Computed values

1. GaCdPSe (R3m, No. 160): PBEsol bulk modulus B0 65 GPa
2. CuInBaS₃ (Cmcm, No. 63): r2SCAN R(589 nm) 24.20 %, RI at 589 nm 2.838, optical constant k at λ = 589 nm 0.497, RI at 193 nm 2.329, optical constant k at λ = 193 nm 1.849
3. Sc2GeO4 (Fd-3m), at 16 GPa: HSE06 calculated energy gap 2.7 eV
4. C₁₀H₁₀AuN₂Te₈ (P-1, No. 2): B3PW91 (remark: doubtful) calculated energy gap 0.4 eV
5. YRhZn4 (F-43m): PBEsol electron band mass 0.81 m₀
6. ZnO (Pm-3m): LDA electronic density of states near the Fermi level (within about 0.2 eV) 0.255 states/eV per atom, mean magnitude of the group velocity on the Fermi surface 1.513 10⁵ m/s
7. Ti₆C₂O (P4₂/mnm, No. 136): HSE06 ΔEf -1.2 eV per atom
8. Ag₃Ni₂Y₃ (P-62m, No. 189): r2SCAN a-axis length 7.183 Å, unit-cell edge length c 3.635 Å, mass density 7.236 g/cm3, nearest-neighbor distance averaged over all atoms 2.825 Å, distance from nickel to the closest atom in its first coordination shell 2.824 Å, longest center-to-vertex distance in the Ni coordination polyhedron 2.826 Å
9. TiTaSe₄ (P2/m, No. 10): PBEsol+DMFT largest screened d-shell local moment in the paramagnetic phase 0.159 Bohr magnetons, largest equal-time local magnetic moment of any d shell 1.517 Bohr magnetons, quasiparticle mass enhancement 1.083
10. monoclinic TaBiBa₂O₆: TASK median photon energy hν for optical transitions 8.283 eV
11. Pt₃SnZrSe₁₀ (P3m1, No. 156): r2SCAN electronic density of states near the Fermi level (within about 0.4 eV) 0.135 states/eV per atom
12. Ni2Ge (P-62m): r2SCAN mass density 8.957 g/cm3, nearest-neighbor distance averaged over all atoms 2.360 Å, a-axis length 6.417 Å, unit-cell edge length c 2.963 Å, Ni-site bond distance averaged over the first neighbor shell 2.543 Å
13. Zn₃BeSeTe₃ (Amm2, No. 38): HSE06 ΔEf -0.6 eV per atom
14. Cs2KVI6 (Fm-3m): PBEsol mean atomic volume 43 Å^3/atom
15. Cu₂CaSe₄ (I4₁/a, No. 88), pressure: 1 GPa: r2SCAN R(589 nm) 53.34 %, RI at 589 nm 1.725, optical constant k at λ = 589 nm 2.713, RI at 193 nm 1.691, optical constant k at λ = 193 nm 1.521
16. ScGe₂SbTe₅ (P3m1, No. 156), +1% equibiaxial strain in (0001): r2SCAN+rVV10 perpendicular strain ε⊥ along the (0001) normal -0.817 %
17. CsSe₃ (P-1, No. 2), uniaxial [001] strain of +2.4%, laterally clamped: r2SCAN nearest-neighbor distance averaged over all atoms 2.692 Å, distance from selenium to the closest atom in its first coordination shell 2.327 Å, longest center-to-vertex distance in the Se coordination polyhedron 2.389 Å
18. NiPt₂Fe (P4/mmm, No. 123): PBEsol a-axis length 3.810 Å, unit-cell edge length c 3.633 Å, mass density 15.89 g/cm3, nearest-neighbor distance averaged over all atoms 2.632 Å, distance from iron to the closest atom in its first coordination shell 2.632 Å, longest center-to-vertex distance in the Fe coordination polyhedron 2.694 Å; vs measured: a = 3.871, c = 3.635 Å (ferronickelplatinum), density 15.39 g/cm³ (ferronickelplatinum)
19. ordered Cs₀.₇₅Na₀.₂₅Se (Immm, No. 71): r2SCAN electron band mass 0.39 m₀
20. Fe₂MnSi (P4/mmm, No. 123), parallel magnetic moments: LDA (VWN) net spin moment 0.8 μB/atom; vs measured: Fe2MnSi (L2_1, Fm-3m): saturation moment per atom 0.44 μB
21. Ni₂Pt₃Fe₂ (C2/m, No. 12): r2SCAN electronic density of states near the Fermi level (within about 0.2 eV) 0.769 states/eV per atom, spin polarisation of the electronic states near the Fermi level -60.64 %, largest local spin magnetic moment μ_spin 3.224 Bohr magnetons
22. CuNa₅N₂ (I4/mmm, No. 139), pressure: 4 GPa: r2SCAN electronic density of states near the Fermi level (within about 0.2 eV) 0.324 states/eV per atom
23. Sc₃AsS (P2₁/m, No. 11): HSE06 electronic density of states near the Fermi level (within about 0.2 eV) 0.399 states/eV per atom
24. Mn₄C₃O (R-3m, No. 166): HSE06 ΔEf 0.0 eV per atom